crystal, symmetry, case, method, result
O4PdTe, #15, -, DFT-LDA, computed smallest direct gap 0.890 eV
L12 AgPt3, -, -, DFT (PBEsol), ρ(300 K) 8 uOhm cm
ordered Ga0.75Al0.25P, #115, ε_biax = -1.5% in the (001) plane, LDA+SOC, computed smallest direct gap 1.506 eV
alpha-PbO2-type GeO2, -, ε_biax = -0.75% in the (001) plane, PET-MAD-S 1.6+D3(BJ) (machine-learned potential), strain energy Es 1.567 meV per atom; avg. in-plane stress (+ = tension) -3.709 GPa